Simulation summary

Within r²SCAN-D4//ωB97X-D3(BJ), the gas-phase dissociative electron attachment e⁻ + Co(acac)(CO) → Co(CO) + acac⁻ (acac: acetylacetonato) (remark: not checked against measurements) is found to have a thermochemical threshold energy at 0 K of 1.89 eV.
Within rev-vdW-DF2, an ordered monolayer of the phosphonic acid C6H7O3P (R-PO(OH)2 → RPO3H* + ½ H2, R = phenyl) on bare Rh(111) surface (grafting density 4.02 molecules/nm², 2 per simulation cell) (remark: this kind of calculation missed its lab check; such changes were mostly too negative) is found to have a change in work function on coating of -1.72 eV.
interstitial H in amorphous In-Ga-Sn oxide (In:Ga:Sn = 1:1:1) (mean over sites) was studied in HSE06 (relaxed in HSE06) (remark: a learned potential made the glass; not checked against measurements; some of its traps are shallow in r2SCAN, and may ionise in a larger cell), where its energy as a hydroxyl beside two trapped electrons less that as a hydride (charge -1) equals -1.08 eV.
Ti(OiPr)4 adsorbed on bare TiN(111), ending in Ti (coverage 0.68 per nm², intact) was studied in r²SCAN+rVV10 (remark: this method missed its lab check; may include a change of the slab's magnetic state; the slab's magnetism is unchecked; the slab's magnetism is probably much exaggerated; at best metastable, as a reacted form is lower in r2SCAN+rVV10), where its adsorption energy (negative if bound) equals -4.20 eV.
Interstitial Al in wurtzite AlN (P63mc) (net spin 0 μB at charge +3 and 1 μB at charge +2, in a metastable form at charge +2) was studied in DD-r²SCAN (remark: one charge is never the lowest (negative U); one vibration describes it poorly; such values missed their lab check), where its Huang Rhys factor (charge +3, from the geometry of charge +2) equals 46, its effective phonon energy (charge +3, along the +3/+2 configuration coordinate) equals 36 meV, its effective phonon energy (charge +2, along the +3/+2 configuration coordinate) equals 31 meV and its emission width at 0 K (hole capture at charge +2) equals 0.47 eV.
An O atom (bonded to 3 In and 1 Ga; 3.51 Å from the defect) at interstitial H (charge -1; as a hydroxyl; nearest metals Zn at 2.5 Å, Ga at 2.5 Å, Ga at 2.6 Å, Zn at 2.9 Å and Ga at 3.1 Å) in a-InGaZnO (In:Ga:Zn = 1:2:1) was studied in r²SCAN (remark: such values missed their lab check; a learned potential made the glass; it may ionize in a larger cell; metals trap two of the electrons, and in HSE06 such forms are almost never as stable as charge +1; includes a lasting rearrangement of the glass), where its quadrupole coupling C_Q of ¹⁷O equals 3.34 MHz and its field-gradient asymmetry η equals 0.20.
Within r²SCAN+rVV10, the band of the antisymmetric Hf-Cl stretch of Cl bonded to Hf (one mode per cell) at the reacting site after the step Y-O-H* + HfCl4 → Y-O-HfCl3* + HCl (earlier: YCp3 binds at O-H and loses Cp as CpH, then H2O replaces the grafted group's Cp with OH, releasing CpH (twice)) on hydroxylated α-cristobalite SiO2(101) (single silanols, 4.9 OH/nm²) (1.6 nm² surface cell) (remark: one OH had gained or lost an atom beforehand, which the equation doesn't show; the product may have lower forms; less sure, as it couples to atoms that were held) is found to have a share of the named motion in the band of 72 %.
Within HSE06 on r²SCAN+rVV10 geometries, antipolar o-ZrO2 (Pbca) doped with 6.25 cat.% Al and with H on 3.12% of the anion sites (fully relaxed Zr30Al2O62H2 supercell, one special quasi-random structure) (remark: not checked against measurements) is found to have a calculated band gap (counting any defect levels) of 5.26 eV.
Within optB88-vdW on rev-vdW-DF2 geometries, an ordered monolayer of the sulfonic acid C18H38O3S (R-SO3H → RSO3* + H*, R = octadecyl, H* on a surface anion) on adsorbate-free GaN(10-10) (grafting density 3.04 molecules/nm², 1 per simulation cell) (remark: not checked against measurements) is found to have a reaction energy per molecule (from the uncoated surface and the gas, negative if favourable) of -5.90 eV.
Within HSE06 ΔSCF on r²SCAN geometries, the Si-F pair (Si_Hf–F_O) in zircon-type HfSiO4 (charge -1, atom: O with 2 Si at 1.63 to 1.90 Å and 1 Hf at 2.23 Å, 1.9 Å from the defect) (remark: such values missed their lab check) is found to have a core-level O 1s binding-energy shift (relative to the perfect crystal) of -0.37 eV.
Within r²SCAN+rVV10//rev-vdW-DF2, the splitting of adsorbed O2 into 2 adsorbed oxygen atoms on the iridium (211) surface carrying 1.8 CH2CHCH2 species per square nanometer (supercell area of 1.09 nm²) (remark: not checked against measurements) is found to have a reaction energy (each species adsorbed separately) of -2.58 eV.
the gas-phase protolysis SiCl(NH2)3 + NH3 → Si(NH2)4 + HCl was studied in r²SCAN-D4//ωB97X-D3(BJ), where its reaction enthalpy at 298 K equals 43.3 kJ/mol.